Relaxed structures from a DFT study of interstitial Cu at the Ga core of the perfect 60° dislocation in GaAs (F-43m)

They can include metastable forms and reference structures, such as a clean host or a free molecule. Learned potentials proposed many of the starting structures, and made any amorphous part.

The defect in the perfect supercell (As288CuGa288, charge -1), relaxed in r2SCAN:
577
Lattice="20.8284 -19.6372 0 20.8284 19.6372 0 0 0 16.0337" pbc="T T T"
As 20.829 -17.182 0.002
Ga 23.142 -16.365 0.001
As 16.203 -13.904 0.001
As 23.14 -13.911 0.002
Ga 18.517 -13.087 0.002
Ga 25.454 -13.094 0.001
As 11.573 -10.633 0.003
As 18.515 -10.633 0.001
As 25.441 -10.639 0.003
Ga 13.887 -9.815 0.002
Ga 20.828 -9.815 0.002
Ga 27.744 -9.816 0.02
As 13.889 -7.361 0.001
As 20.832 -7.362 0.001
As 27.77 -7.364 0.001
Ga 9.26 -6.543 0.003
Ga 16.202 -6.543 0.001
Ga 23.146 -6.543 0.001
Ga 30.086 -6.542 0.001
As 9.26 -4.09 0.002
As 16.203 -4.09 0.002
As 23.147 -4.089 0.002
As 30.088 -4.085 0
As 37.034 -4.09 0
Ga 4.634 -3.27 0.003
Ga 11.573 -3.272 0.003
Ga 18.517 -3.272 0.003
Ga 25.46 -3.27 0.003
Ga 32.391 -3.243 0.021
As 4.634 -0.816 0.002
As 11.575 -0.819 0.002
As 18.518 -0.818 0.005
As 25.461 -0.816 0.003
As 32.4 -0.797 0.004
As 39.346 -0.816 0.001
Ga 0.003 0.001 0.001
Ga 6.948 0.001 0.002
Ga 13.889 -0.001 0.003
Ga 20.831 0.001 0.003
Ga 27.774 0.003 0.002
Ga 34.718 0.01 0.002
As 6.947 2.455 0.002
As 13.891 2.452 0.003
As 20.832 2.455 0.005
As 27.774 2.458 0.003
As 34.717 2.463 0.002
Ga 9.261 3.272 0.001
Ga 16.206 3.264 0.018
Ga 23.145 3.275 0.005
Ga 30.087 3.28 0.003
Ga 37.032 3.28 0.002
As 9.263 5.727 0
As 16.212 5.714 0.017
As 23.147 5.729 0.005
As 30.088 5.733 0.002
Ga 18.523 6.544 0.009
Ga 25.46 6.549 0.004
Ga 32.402 6.55 0.002
As 18.535 8.999 0.017
As 25.461 9.003 0.005
Ga 20.844 9.822 0.018
Ga 27.773 9.823 0.003
As 13.896 12.275 -0.001
As 20.837 12.275 0.003
As 27.774 12.277 0.001
Ga 23.15 13.095 0.004
As 23.149 15.549 0.003
Ga 18.52 16.367 0
Ga 13.967 9.766 0.086
Ga 19.673 -16.362 2.007
As 19.672 -13.908 2.005
As 26.617 -13.908 2.003
Ga 15.045 -13.087 2.005
Ga 21.985 -13.09 2.006
As 15.043 -10.633 2.005
As 21.98 -10.636 2.007
As 28.927 -10.635 2.005
Ga 10.415 -9.815 2.007
Ga 17.356 -9.815 2.005
Ga 24.293 -9.817 2.009
As 10.417 -7.361 2.006
As 17.359 -7.362 2.005
As 24.301 -7.363 2.005
As 31.246 -7.361 2.002
Ga 12.731 -6.543 2.006
Ga 19.673 -6.543 2.006
Ga 26.615 -6.544 2.007
Ga 33.559 -6.542 2.007
As 5.791 -4.088 2.007
As 12.732 -4.09 2.006
As 19.674 -4.09 2.007
As 26.617 -4.089 2.006
As 33.559 -4.085 2.005
Ga 8.104 -3.27 2.008
Ga 15.046 -3.272 2.007
Ga 21.987 -3.271 2.006
Ga 28.931 -3.268 2.006
Ga 35.875 -3.27 2.006
As 1.161 -0.816 2.006
As 8.105 -0.817 2.006
As 15.048 -0.819 2.006
As 21.988 -0.816 2.007
As 28.931 -0.814 2.006
As 35.874 -0.816 2.004
Ga 3.475 0.003 2.006
Ga 10.418 0.001 2.007
Ga 17.363 -0.004 2.013
Ga 24.302 0.003 2.007
Ga 31.243 0.013 2.01
Ga 38.189 0.003 2.006
As 17.366 2.447 2.017
As 3.473 2.457 2.005
As 10.418 2.456 2.007
As 24.302 2.457 2.008
As 31.244 2.466 2.008
As 38.187 2.458 2.005
Ga 5.788 3.274 2.006
Ga 12.734 3.271 2.007
Ga 19.678 3.271 2.012
Ga 26.615 3.277 2.007
Ga 33.559 3.279 2.007
As 12.734 5.726 2.004
As 19.68 5.726 2.012
As 26.617 5.731 2.007
As 33.559 5.733 2.006
Ga 8.104 6.548 2.005
Ga 15.056 6.519 2.026
Ga 21.994 6.547 2.013
Ga 28.93 6.552 2.006
As 22 9.001 2.017
As 28.931 9.005 2.006
Ga 10.416 9.822 2.006
Ga 17.39 9.821 2.026
Ga 24.31 9.821 2.014
As 17.364 12.274 2.004
As 24.307 12.275 2.008
Ga 19.679 13.093 2.006
Ga 26.62 13.095 2.007
As 19.675 15.549 2.006
Ga 21.989 16.367 2.007
As 15.087 8.973 2.089
As 20.831 -17.18 4.01
Ga 23.145 -16.362 4.01
As 16.2 -13.907 4.009
As 23.145 -13.908 4.009
Ga 18.514 -13.089 4.009
Ga 25.459 -13.089 4.009
As 11.573 -10.632 4.01
As 18.51 -10.635 4.009
As 25.457 -10.635 4.009
Ga 13.887 -9.814 4.01
Ga 20.822 -9.817 4.01
Ga 27.77 -9.816 4.011
As 13.889 -7.361 4.009
As 20.829 -7.363 4.009
As 27.774 -7.362 4.009
Ga 9.262 -6.542 4.011
Ga 16.203 -6.544 4.01
Ga 23.142 -6.543 4.008
Ga 30.088 -6.542 4.008
As 9.262 -4.089 4.011
As 16.204 -4.09 4.011
As 23.144 -4.089 4.009
As 30.089 -4.087 4.008
As 37.032 -4.088 4.01
Ga 4.632 -3.27 4.011
Ga 11.576 -3.271 4.011
Ga 18.518 -3.273 4.014
Ga 25.457 -3.269 4.01
Ga 32.401 -3.266 4.011
As 4.632 -0.816 4.01
As 11.576 -0.817 4.011
As 18.52 -0.82 4.016
As 25.459 -0.816 4.01
As 32.401 -0.812 4.01
As 39.346 -0.816 4.01
Ga 0.003 0.002 4.011
Ga 6.946 0.002 4.01
Ga 13.89 0 4.01
Ga 20.833 0.001 4.013
Ga 27.772 0.005 4.009
Ga 34.716 0.003 4.009
As 6.945 2.456 4.01
As 13.891 2.453 4.011
As 20.835 2.455 4.016
As 27.773 2.459 4.01
As 34.715 2.458 4.009
Ga 9.259 3.274 4.011
Ga 16.208 3.264 4.023
Ga 23.148 3.274 4.016
Ga 30.085 3.284 4.011
Ga 37.029 3.276 4.009
As 9.26 5.729 4.01
As 16.212 5.716 4.028
As 23.149 5.728 4.016
As 30.087 5.736 4.01
Ga 11.574 6.547 4.008
Ga 18.524 6.544 4.016
Ga 25.462 6.549 4.014
Ga 32.401 6.551 4.01
As 11.575 9.002 4.01
As 18.532 8.999 4.028
As 25.465 9.003 4.017
Ga 20.843 9.82 4.022
Ga 27.777 9.823 4.014
As 13.89 12.274 4.012
As 20.835 12.275 4.011
As 27.777 12.277 4.01
Ga 16.204 13.094 4.009
Ga 23.148 13.094 4.011
As 23.147 15.549 4.011
Ga 18.518 16.367 4.011
Ga 13.885 9.822 4.058
Ga 19.671 -16.362 6.013
As 19.671 -13.908 6.012
As 26.617 -13.909 6.012
Ga 15.044 -13.087 6.014
Ga 21.985 -13.089 6.012
As 15.043 -10.633 6.013
As 21.98 -10.635 6.011
As 28.928 -10.634 6.015
Ga 10.419 -9.814 6.016
Ga 17.355 -9.816 6.014
Ga 24.292 -9.816 6.01
As 10.419 -7.361 6.015
As 17.36 -7.362 6.014
As 24.3 -7.362 6.011
As 31.247 -7.363 6.009
Ga 12.733 -6.543 6.015
Ga 19.674 -6.545 6.015
Ga 26.614 -6.542 6.012
Ga 33.559 -6.542 6.013
As 5.789 -4.088 6.014
As 12.733 -4.089 6.015
As 19.676 -4.092 6.016
As 26.615 -4.088 6.012
As 33.557 -4.086 6.015
Ga 8.103 -3.27 6.015
Ga 15.047 -3.272 6.015
Ga 21.989 -3.271 6.015
Ga 28.928 -3.268 6.012
Ga 35.872 -3.269 6.014
As 1.161 -0.816 6.014
As 8.104 -0.816 6.014
As 15.048 -0.819 6.014
As 21.991 -0.818 6.016
As 28.93 -0.814 6.012
As 35.874 -0.815 6.012
Ga 3.475 0.002 6.015
Ga 10.418 0.002 6.015
Ga 17.362 -0.001 6.021
Ga 24.304 0.002 6.017
Ga 31.241 0.012 6.011
Ga 38.187 0.004 6.013
As 3.474 2.457 6.013
As 10.417 2.456 6.015
As 17.362 2.453 6.028
As 24.306 2.456 6.018
As 31.243 2.465 6.011
As 38.186 2.458 6.013
Ga 5.788 3.274 6.015
Ga 12.732 3.272 6.015
Ga 19.675 3.273 6.02
Ga 26.618 3.276 6.016
Ga 33.557 3.279 6.014
As 12.734 5.726 6.01
As 19.677 5.728 6.023
As 26.62 5.73 6.017
As 33.559 5.732 6.013
Ga 8.101 6.549 6.015
Ga 15.049 6.545 6.027
Ga 21.991 6.548 6.02
Ga 28.931 6.553 6.016
As 15.049 9 6.048
As 21.993 9.002 6.027
As 28.935 9.006 6.016
Ga 10.416 9.821 6.012
Ga 17.363 9.82 6.027
Ga 24.306 9.821 6.021
As 17.364 12.275 6.011
As 24.306 12.276 6.015
Ga 19.677 13.094 6.016
Ga 26.619 13.095 6.014
As 19.675 15.549 6.015
Ga 21.989 16.367 6.016
As 20.828 -17.181 8.017
Ga 23.142 -16.363 8.017
As 16.202 -13.905 8.016
As 23.141 -13.91 8.016
Ga 18.515 -13.088 8.017
Ga 25.454 -13.091 8.015
As 11.575 -10.633 8.02
As 18.513 -10.634 8.016
As 25.447 -10.637 8.011
Ga 13.888 -9.815 8.019
Ga 20.825 -9.816 8.016
Ga 27.757 -9.816 8.014
As 13.889 -7.361 8.018
As 20.832 -7.363 8.018
As 27.771 -7.362 8.014
Ga 9.261 -6.542 8.019
Ga 16.203 -6.544 8.018
Ga 23.145 -6.543 8.017
Ga 30.085 -6.542 8.01
As 9.261 -4.088 8.019
As 16.204 -4.09 8.019
As 23.147 -4.089 8.018
As 30.087 -4.086 8.014
As 37.032 -4.088 8.017
Ga 4.632 -3.27 8.019
Ga 11.574 -3.27 8.02
Ga 18.518 -3.274 8.021
Ga 25.46 -3.27 8.019
Ga 32.396 -3.255 8.014
As 4.633 -0.816 8.018
As 11.575 -0.817 8.019
As 18.52 -0.822 8.021
As 25.461 -0.816 8.02
As 32.4 -0.804 8.012
As 39.345 -0.815 8.017
Ga 0.002 0.002 8.018
Ga 6.947 0.001 8.019
Ga 13.891 0 8.018
Ga 20.833 0 8.02
Ga 27.775 0.004 8.018
Ga 34.715 0.008 8.016
As 6.946 2.455 8.018
As 13.889 2.454 8.02
As 20.834 2.454 8.022
As 27.775 2.458 8.02
As 34.716 2.461 8.017
Ga 9.26 3.273 8.02
Ga 16.202 3.279 8.031
Ga 23.147 3.274 8.022
Ga 30.087 3.283 8.017
Ga 37.03 3.279 8.018
As 9.26 5.728 8.017
As 16.2 5.735 8.036
As 23.149 5.728 8.022
As 30.088 5.735 8.018
Ga 11.575 6.544 8.014
Ga 18.516 6.55 8.025
Ga 25.461 6.549 8.021
Ga 32.403 6.551 8.018
As 11.578 8.999 8.008
As 18.511 9.004 8.036
As 25.465 9.002 8.022
Ga 20.828 9.821 8.03
Ga 27.777 9.823 8.02
As 13.893 12.274 8.008
As 20.836 12.276 8.019
As 27.775 12.277 8.018
Ga 16.206 13.094 8.015
Ga 23.149 13.094 8.019
As 23.147 15.548 8.019
Ga 18.517 16.367 8.019
Ga 13.892 9.818 8.056
Ga 19.674 -16.361 10.022
As 19.672 -13.907 10.021
As 26.612 -13.911 10.018
Ga 15.045 -13.086 10.022
Ga 21.986 -13.089 10.021
As 15.045 -10.633 10.022
As 21.98 -10.636 10.018
As 28.912 -10.638 10.013
Ga 10.417 -9.815 10.024
Ga 17.358 -9.815 10.022
Ga 24.291 -9.817 10.016
Ga 31.226 -9.826 9.996
As 10.417 -7.361 10.023
As 17.36 -7.362 10.022
As 24.302 -7.362 10.021
As 31.254 -7.367 10.003
Ga 12.731 -6.543 10.023
Ga 19.674 -6.544 10.023
Ga 26.616 -6.544 10.02
Ga 33.562 -6.523 9.998
As 5.79 -4.089 10.023
As 12.732 -4.089 10.023
As 19.675 -4.091 10.024
As 26.618 -4.089 10.022
As 33.556 -4.07 10.013
Ga 8.103 -3.271 10.024
Ga 15.046 -3.272 10.024
Ga 21.988 -3.271 10.023
Ga 28.932 -3.269 10.019
Ga 35.876 -3.264 10.02
As 1.159 -0.815 10.022
As 8.103 -0.818 10.023
As 15.048 -0.819 10.022
As 21.989 -0.817 10.024
As 28.932 -0.814 10.021
As 35.876 -0.81 10.018
Ga 3.473 0.002 10.022
Ga 10.417 0.001 10.024
Ga 17.362 -0.002 10.024
Ga 24.303 0.002 10.024
Ga 31.242 0.015 10.017
Ga 38.19 0.007 10.021
As 3.471 2.456 10.021
As 10.416 2.455 10.026
As 17.363 2.452 10.028
As 24.303 2.457 10.026
As 31.244 2.467 10.02
As 38.188 2.461 10.02
Ga 5.785 3.272 10.021
Ga 12.732 3.269 10.023
Ga 19.676 3.273 10.027
Ga 26.616 3.276 10.024
Ga 33.559 3.28 10.021
As 12.737 5.72 10.014
As 19.679 5.727 10.024
As 26.618 5.731 10.025
As 33.56 5.733 10.022
Ga 8.098 6.544 10.019
Ga 21.991 6.547 10.027
Ga 15.041 6.568 10.039
Ga 28.93 6.551 10.023
As 21.995 9.002 10.027
As 28.932 9.005 10.024
Ga 17.339 9.819 10.039
Ga 24.307 9.821 10.025
As 17.37 12.274 10.014
As 24.307 12.275 10.023
Ga 19.679 13.095 10.022
Ga 26.619 13.095 10.024
As 19.674 15.551 10.024
Ga 21.988 16.367 10.023
As 15.01 9.028 10.099
As 20.833 -17.176 12.026
Ga 23.145 -16.361 12.026
As 16.202 -13.905 12.026
As 23.143 -13.907 12.025
Ga 18.516 -13.088 12.026
Ga 25.457 -13.092 12.023
As 11.574 -10.633 12.028
As 18.514 -10.634 12.026
As 25.444 -10.637 12.019
Ga 13.888 -9.815 12.027
Ga 20.827 -9.817 12.025
Ga 27.747 -9.815 12.009
As 13.889 -7.361 12.026
As 20.831 -7.363 12.027
As 27.776 -7.362 12.024
Ga 9.261 -6.543 12.028
Ga 16.203 -6.543 12.027
Ga 23.145 -6.544 12.025
Ga 30.094 -6.546 11.998
As 9.261 -4.089 12.027
As 16.204 -4.09 12.027
As 23.146 -4.089 12.026
As 30.09 -4.088 12.023
As 37.041 -4.071 12.025
Ga 4.629 -3.273 12.027
Ga 11.575 -3.271 12.028
Ga 18.518 -3.271 12.029
Ga 25.459 -3.271 12.026
Ga 32.392 -3.243 12.008
As 4.627 -0.821 12.026
As 11.576 -0.818 12.027
As 18.519 -0.818 12.03
As 25.46 -0.816 12.027
As 32.4 -0.797 12.02
As 39.351 -0.805 12.025
Ga 0.007 0.009 12.028
Ga 6.94 -0.004 12.027
Ga 13.89 -0.002 12.026
Ga 20.832 0.002 12.029
Ga 27.773 0.004 12.025
Ga 34.719 0.009 12.022
As 6.937 2.447 12.025
As 13.891 2.452 12.025
As 20.833 2.456 12.031
As 27.774 2.458 12.028
As 34.717 2.462 12.026
Ga 9.248 3.264 12.031
Ga 16.205 3.269 12.031
Ga 23.147 3.275 12.031
Ga 30.087 3.281 12.026
Ga 37.032 3.279 12.025
As 9.246 5.714 12.025
As 16.21 5.719 12.024
As 23.148 5.729 12.031
As 30.088 5.734 12.027
Ga 11.562 6.519 12.011
Ga 18.522 6.544 12.029
Ga 25.461 6.549 12.03
Ga 32.402 6.551 12.027
As 11.529 8.973 12.007
As 18.528 8.998 12.024
As 25.462 9.003 12.03
Ga 20.837 9.82 12.03
Ga 27.775 9.822 12.029
As 13.9 12.327 12.009
As 20.835 12.274 12.025
As 27.776 12.276 12.028
Ga 16.225 13.114 12.012
Ga 23.148 13.092 12.027
As 23.144 15.546 12.026
Ga 18.524 16.381 12.031
Ga 13.825 9.865 12.143
Ga 19.676 -16.357 14.031
As 19.674 -13.904 14.03
As 26.604 -13.921 14.029
Ga 15.045 -13.087 14.031
Ga 21.988 -13.087 14.031
As 28.85 -10.663 14.032
As 15.045 -10.633 14.031
As 21.983 -10.633 14.03
Ga 31.143 -9.871 14.002
Ga 10.417 -9.815 14.032
Ga 17.358 -9.816 14.031
Ga 24.296 -9.815 14.028
As 10.418 -7.361 14.032
As 17.36 -7.362 14.031
As 24.303 -7.361 14.028
As 31.246 -7.362 14.023
Ga 12.732 -6.543 14.031
Ga 19.674 -6.544 14.032
Ga 26.617 -6.543 14.03
Ga 33.577 -6.426 14.004
As 5.788 -4.089 14.031
As 12.732 -4.089 14.032
As 19.675 -4.09 14.033
As 26.617 -4.089 14.03
As 33.559 -4 14.032
Ga 8.102 -3.272 14.032
Ga 15.046 -3.271 14.032
Ga 21.989 -3.271 14.032
Ga 28.931 -3.269 14.029
Ga 35.896 -3.244 14.031
As 1.16 -0.818 14.031
As 8.102 -0.818 14.031
As 15.047 -0.818 14.031
As 21.99 -0.817 14.033
As 28.931 -0.815 14.029
As 35.882 -0.797 14.029
Ga 3.472 -0.002 14.032
Ga 10.417 -0.001 14.032
Ga 17.361 0.001 14.035
Ga 24.304 0.002 14.033
Ga 31.243 0.01 14.029
Ga 38.196 0.015 14.031
As 3.469 2.451 14.03
As 10.416 2.453 14.03
As 17.36 2.454 14.039
As 24.304 2.457 14.034
As 31.244 2.464 14.03
As 38.191 2.466 14.03
Ga 5.781 3.264 14.032
Ga 12.733 3.266 14.03
Ga 19.674 3.273 14.036
Ga 26.617 3.276 14.033
Ga 33.559 3.279 14.031
As 12.741 5.72 14.015
As 19.677 5.728 14.035
As 26.618 5.73 14.033
As 33.559 5.733 14.031
Ga 8.086 6.519 14.032
Ga 15.066 6.519 14.038
Ga 21.99 6.549 14.036
Ga 28.931 6.551 14.032
As 21.99 9.003 14.038
As 28.932 9.005 14.033
Ga 17.393 9.81 14.038
Ga 24.303 9.821 14.035
As 17.372 12.268 14.015
As 24.304 12.275 14.032
Ga 19.683 13.094 14.031
Ga 26.617 13.094 14.032
As 19.677 15.549 14.03
Ga 21.99 16.365 14.033
As 15.086 8.974 14.067
Cu 12.588 10.743 14.291
Ga 11.586 6.528 16.018
As 11.579 8.996 16.031
Ga 16.226 13.09 16.017
